| Compound | Space group | Theory | Energy separation ΔE to the next valence band [eV] |
|---|---|---|---|
| Pm6TeO12 | R-3 | r2SCAN meta-GGA | 0.00 |
| CdSe | #87 | r2SCAN+rVV10 | 0.29 |
| CdGa2Po4 | #82 | r2SCAN+rVV10 | 0.00 |
| La6Ga11NbO28 | C2 | r2SCAN meta-GGA | 0.00 |
| Rb3Ho2ErO6 | C2/m | r2SCAN meta-GGA | 0.00 |
| Sb2Zn | #96 | r2SCAN+rVV10 | 0.00 |
| K2S4Sn | #12 | r2SCAN+rVV10 | 0.32 |
| LiO4RhSn | #74 | r2SCAN meta-GGA | 0.02 |
| Y6ZnSi2S14 | P3 | r2SCAN meta-GGA | 0.00 |
| ordered K0.75Na0.25Si | #14 | r2SCAN meta-GGA | 0.00 |
| KMgPO4·H2O | Pmn21 | r2SCAN meta-GGA | 0.00 |
| BO8Si3Tl | #2 | r2SCAN meta-GGA | 0.04 |
| BaCuP | #187 | r2SCAN meta-GGA | 0.00 |
| C6H10 | #2 | r2SCAN+rVV10 | 0.28 |
| Br2HfI4Tl2 | #12 | r2SCAN+rVV10 | 0.11 |
| BeSnN2 | I-42d | r2SCAN meta-GGA | 0.00 |
| C11H18BNO5 | P21 | r2SCAN+rVV10 | 0.00 |
| BiF10Nb | #2 | r2SCAN+rVV10 | 0.03 |
| CdGa2Cl4 | Pbam | r2SCAN+rVV10 | 0.00 |
| AuInSnS3 | Cmcm | r2SCAN meta-GGA | 0.08 |
| GeHg2S4 | #82 | r2SCAN meta-GGA | 0.00 |
| AuGaS2 | #7 | r2SCAN meta-GGA | 0.71 |
| CsGeKS2Te | #12 | r2SCAN+rVV10 | 0.19 |
| ZnCN3H6I3 | #1 | r2SCAN+rVV10 | 0.03 |
| K3Se4Ta | #62 | r2SCAN+rVV10 | 0.09 |
| LuS3Sm | #63 | r2SCAN meta-GGA | 0.28 |
| F6Hg3O2Sn | #164 | r2SCAN+rVV10 | 0.13 |
| O8PrS2Tl | #148 | r2SCAN meta-GGA | 0.04 |
| CuScSnSeS2 | Cmcm | r2SCAN meta-GGA | 0.00 |
| N8ORaSi6 | #44 | r2SCAN meta-GGA | 0.32 |
| As2O8Sr3 | #166 | r2SCAN meta-GGA | 0.00 |
| Lu2HgS4 | Fd-3m | r2SCAN meta-GGA | 0.00 |